DFT results

Task: estimate the PBEsol result for TbMn2B2 [I4/mmm] (remark: not the ground state).
Answer: formation enthalpy -0.4 eV/atom

Task: estimate the vdW-DF3-opt1 result for AgBSe$_{2}$ [C2/c].
Answer: formation enthalpy 0.0 eV/atom